SrZrPI (R3m), (11-20) face, 4.0 Å slab by DFT (r2SCAN) → electron affinity 2.49 eV
ZnO (I4cm), (110) face, 9.0 Å slab by DFT (PBEsol) → electron affinity 4.64 eV [experiment: ZnO (P63mc): electron affinity = 4.5 eV]